DFT results

Crystal & Space group & System & Theory & Remark & Result & measured \\
\hline
ZrHf2S4Se2 & - & Nb on the Zr site in a sheet, sublattice concentration 1/4 & HSE06 hybrid DFT & - & electron affinity (EA) 5.13 eV & - \\
PtCsF6 & R-3m, rhombohedral & - & PET-MAD-S 1.6 (machine-learned potential) & - & elastic stiffness constant C44 1.57 GPa; Poisson's ratio (Voigt–Reuss–Hill average) 0.351; longitudinal sound speed in the polycrystalline material 2.275 km/s; transverse wave speed cT in a polycrystalline solid 1.089 km/s; θD from elastic constants 138.2 K & - \\
BaIr2Sn2 & Fddd & (010) surface, 5.8 Å film & r2SCAN meta-GGA & - & WF 3.76 eV & - \\
NiWO4 & P2/c & (110) surface, 7.1 Å film & DFT (PBEsol) & not the ground state & γ_surf 0.80 J/m^2 & - \\
(010) Mg2C3 surface & C2/m, monoclinic & film 9.3 angstroms in thickness & N12 & - & valence band maximum below the vacuum level 3.94 eV & - \\
Zn3Se2Te & Cc, monoclinic & - & r2SCAN meta-GGA & - & V/N 24.6 A^3/atom & - \\
beta-CuPd & - & Ga on the Cu site, doped with 12.5% gallium & HSE06 hybrid DFT & - & density of states N(E) averaged over approximately EF ± 0.4 eV 0.188 states/eV per atom & - \\
(110) ZnPt2Sc surface & P4/mmm, tetragonal & film 4.7 angstroms in thickness & HSE06 hybrid DFT & - & density of states N(E) averaged over approximately EF ± 0.2 eV 0.263 states/eV per atom & - \\
Ir5V2Nb & Amm2, orthorhombic & - & r2SCAN meta-GGA & - & transverse wave speed cT in a polycrystalline solid 3.080 km/s; θD from elastic constants 421.2 K & - \\
As4SeS3Br4 & Cm & - & DFT-LDA & doubtful: the cell and its end members may not have kept one structure & mixing energy relative to AsSBr and AsSeBr in the P21/m structure 1.131 meV/atom & - \\
D022 Al3Nb & - & neutral Nb-on-Al antisite defect (site 2 of 2), simulation box of 36 atoms & r2SCAN meta-GGA & - & mean radial shift ⟨Δr⟩ of the defect's first neighbours (negative if inward) 0.005 Å; maximum atomic displacement in the host lattice 0.047 Å & - \\
Ti2NAs & R3m, rhombohedral & neutral As vacancy, 28-atom host supercell, chemical potentials taken from the elemental phases & PET-OMat-S (machine-learned potential) & - & formation energy E_f 1.72 eV & - \\
PtAgF4 & Fmmm & - & rMS-RPBEl & - & density of states N(E) averaged over approximately EF ± 0.4 eV 1.025 states/eV per atom & - \\
Ga5As3Se3 & Pmm2, orthorhombic & - & r2SCAN+D3(BJ)-ATM & - & calculated maximum gap around the Fermi energy 0.966 eV; calculated HOMO-LUMO gap 0.966 eV & Ga2.5As1.5Se1.5 (alloy, sphalerite, F-43m): band gap = 1.6 eV (conductivity and Hall vs temperature) \\
Ni4Pt5Co & P4/mmm, tetragonal & Zn on the Pt site (site 2 of 3), doped with 20% zinc & HSE06 hybrid DFT & - & density of states N(E) averaged over approximately EF ± 0.4 eV 0.315 states/eV per atom; electron spin polarization in an energy window around EF -27.62 %; total spin moment ms of the cell 7.827 Bohr magnetons; maximum atom-resolved spin moment 2.471 Bohr magnetons & - \\
AlK2F6 & P-3m1, trigonal & - & DFT (PBEsol) & doubtful: a missing or small moment may come from starting with too little spin, or none & density of states N(E) averaged over approximately EF ± 0.2 eV 1.422 states/eV per atom & - \\
(100) Rh2Ti2Y surface & I4/mmm, tetragonal & film 4.2 angstroms in thickness & DFT (PBEsol) & - & WF 3.92 eV & - \\
AlCoIr2 & - & slab cut parallel to the (11-20) plane, ≈8-Å-thick layer & r2SCAN meta-GGA & doubtful & WF 4.56 eV & - \\
Pb3ZnSTe3 & Amm2 & - & DFT (PBEsol) & - & θD from elastic constants 161.6 K & - \\
tetragonal perovskite NbKO3 & - & - & r2SCAN-L & - & calculated VBM–CBM gap 1.71 eV & - \\
NiCo4Nb & F-43m, cubic & neutral Nb-on-Co antisite defect, 24-atom host supercell, chemical potentials taken from the elemental phases & HSE06 hybrid DFT & doubtful: it includes the strain energy of another functional's geometry & formation energy E_f 0.82 eV & - \\
AgFeO2 & C2/c & (001) surface, 9.9 Å film & HSE06 hybrid DFT & doubtful: it includes the strain energy of another functional's geometry & γ_surf 0.14 J/m^2 & - \\
Fe4MoTa & P-3m1, trigonal & - & HSE06 hybrid DFT & - & magnetic moment 1.74 μB/atom & - \\
YRb2CsI6 & R3, rhombohedral & neutral Cs-on-Rb antisite defect (site 2 of 2), simulation box of 30 atoms & r2SCAN meta-GGA & - & mean radial shift ⟨Δr⟩ of the defect's first neighbours (negative if inward) 0.064 Å; maximum atomic displacement in the host lattice 0.330 Å & - \\
Bi2Ag2RbCs3 & Pm, monoclinic & K on the Cs site (site 1 of 3), doped with 5.56% potassium & HSE06 hybrid DFT & - & calculated maximum gap around the Fermi energy 1.222 eV; calculated HOMO-LUMO gap 1.222 eV & - \\
TiAl3-type InPd3 & - & Zr on the In site, sublattice concentration 1/8 & DFT-LDA & doubtful: it includes the strain energy of another functional's geometry & substitution energy E_sub -1.40 eV & - \\
PdCuLaSb2 & P4/nmm, tetragonal & - & vdW-DF3-opt2 & - & density of states N(E) averaged over approximately EF ± 0.4 eV 0.412 states/eV per atom & - \\
D019 Fe3Ga & P63/mmc & (10-10) surface, 4.4 Å film & PBEsol+SOC & - & γ_surf 1.96 J/m^2 & - \\
(11-20) Ta2Hf2CN3 surface & P-3m1, trigonal & film 7.7 angstroms in thickness & AM05 & - & density of states N(E) averaged over approximately EF ± 0.2 eV 0.542 states/eV per atom & - \\
SrAgIn & P31m & Au substituting for Ag (next to 3 In and 6 Sr), 1 in 9 & r2SCAN meta-GGA & - & lattice constant a 7.911 Å; lattice constant c 4.493 Å; average distance from the dopant site to its 9 nearest neighbors 3.192 Å; relative change in volume per atom -0.337 % & - \\
CaSeO4 & I41/a, tetragonal & neutral Ca vacancy, simulation box of 24 atoms & DFT (PBEsol) & - & total spin moment ms of the cell 2 Bohr magnetons; maximum atom-resolved spin moment 0.152 Bohr magnetons & - \\
Fe3Al & P63/mmc & (10-10) surface, 8.8 Å film & MGGAC & - & WF 4.54 eV & - \\